Computed values

| Formula | System | Method | Remark | ¹¹B isotropic HFCC [MHz] | ¹¹B anisotropic hyperfine constant b (A∥ = a + 2b) [MHz] |
|---|---|---|---|---|---|
| hexagonal boron nitride | aluminum atom occupying a boron lattice site adjacent to an aluminum atom occupying a boron lattice site, at the measured lattice, charge +1, spin 1/2, about C2 symmetry, nucleus: B with 3 N at 1.43 to 1.47 Å, 3.89 Å from the atom with the most spin, mean of 2 alike | r2SCAN on HSE06 geometries | in a test radical the isotropic part was over 25% off the all-electron value | 1.37 | 1.60 |